Within B3LYP-D4/C-PCM with 12 explicit outer waters, In(C2HO4)(H2O)6²⁺ (aq) (pentagonal bipyramidal, singlet, ligand bound by 1 carboxyl O, protonated at carboxyl O; ligand, in any protonation state: oxalate) is found to have a mean bond length from In to the ligand's carboxyl O of 2.272 Å, a mean bond length from In to water of 2.260 Å, a number of hydrogen bonds donated to the outer waters of 12 and a number of hydrogen bonds accepted from the outer waters of 4.